ordered Zr₀.₅Ti₀.₅Se₂ (space group P4̄m2, tetragonal)
functional: WC
remark: doubtful: it includes the strain energy of another functional's geometry
energy of formation: -0.93 eV per atom

TaW₂N₃ (space group P6̄m2, hexagonal)
functional: PET-OMAD-S (machine-learned potential)
energy of formation: -0.65 eV per atom

TiSiO₄ (space group P6₃mc, hexagonal)
functional: MACE-MPA-0+D3(BJ) (machine-learned potential)
energy of formation: -2.98 eV per atom

RbNaTiF₆ (space group F4̄3m, cubic)
functional: PBE
energy of formation: -3.24 eV per atom

MnPS3 (space group C2/m)
functional: r²SCAN
remark: not the ground state; doubtful: it includes the strain energy of another functional's geometry
energy of formation: -0.68 eV per atom

HfNbSiGeO8 (space group Cm)
functional: r²SCAN
remark: doubtful: it includes the strain energy of another functional's geometry
energy of formation: -2.66 eV per atom

CdMnTe₂ (space group R3̄m, rhombohedral)
functional: RPBE
remark: doubtful: it includes the strain energy of another functional's geometry
energy of formation: -0.23 eV per atom

WNiCuAl (space group P4mm)
functional: WC
remark: doubtful: it includes the strain energy of another functional's geometry
energy of formation: -0.13 eV per atom

D88 Ti₅Si₃
functional: PET-OMAD-S (machine-learned potential)
energy of formation: -0.84 eV per atom
experimental value: formation enthalpy -580 kJ/mol, or -0.751 eV/atom (Mn5Si3 type, 298 K)

ZnTiSn (space group P6₃/mmc, hexagonal)
functional: PBE
energy of formation: -0.10 eV per atom

SnReS2Se2 (space group P3m1)
functional: LDA
energy of formation: -0.17 eV per atom

Au₄C₃ (space group R3̄m, rhombohedral)
functional: PBEsol
energy of formation: 1.61 eV per atom